Simulation summary

* GeSbSe [C2/m, #12]: the study of doping limits (r2SCAN+rVV10, against HSE06's band edges) p-type doping limit above the VBM -0.08 eV
* Y<sub>3</sub>BiCu<sub>4</sub>W<sub>8</sub>O<sub>32</sub> [C2, #5]: HSE06 ΔE<sub>f</sub> -2.15 eV atom⁻¹